First-principles data

Within vdW-DF-C09, Zr2Cr2CN3 in #44 (NSP calculation) is found to have a calculated band gap E_g of 0.0 eV.